DFT results

formula; symmetry; system; theory; mean first-shell distance R for W–Te pairs [angstrom]; mean first-shell distance R for W–S pairs [angstrom]
W(Te0.9665S0.0335)2; P63/mmc, hexagonal; randomly mixed alloy; r2SCAN+rVV10; 2.72; 2.41